DFT results

1. SnPbGe₂ [Pmm2, #25]: PBE longest distance from Sn to its first shell of neighbours 2.916 Å